Crystal & Functional & Remark & E$_{TS}$ − E$_{IS}$, with the reactants adsorbed separately as the initial state [eV] \\
\hline
H* + Ta(CH$_{3}$)$_{3}$Cl$_{2}$* → CH$_{4}$* + Ta(CH$_{3}$)$_{2}$Cl$_{2}$* on Si-terminated TaSi$_{2}$(10-12) & rev-vdW-DF2 & this method missed its lab check & 0.83 \\